DFT results

Task: estimate the DFT-r2SCAN result for Al2HfN3 (space group Cmc2_1, #36).
Answer: mass per unit volume 6.61 g cm⁻³, ΔE vs. competing phases 293 meV/atom, cohesive energy 6.09 eV/atom and DOS(EF) 0.22 per eV per atom

Q: What does DFT-HSE06 give for CuMg4V2O10 (space group P1, #1)?
A: The mass per unit volume is 3.79 g cm⁻³ and the ΔE vs. competing phases is 67 meV/atom.

Task: estimate the DFT-r2SCAN result for PaP (space group Fm-3m).
Answer: mass per unit volume 9.82 g cm⁻³, cohesive energy 6.34 eV/atom and DOS(EF) 0.812 per eV per atom

Q: What does r2SCAN+rVV10 give for GeIr2O7 (space group P21/c)?
A: The mass per unit volume is 9.07 g cm⁻³, the ΔE vs. competing phases is 92 meV/atom, the cohesive energy is 5.00 eV/atom and the DOS(EF) is 0.13 per eV per atom.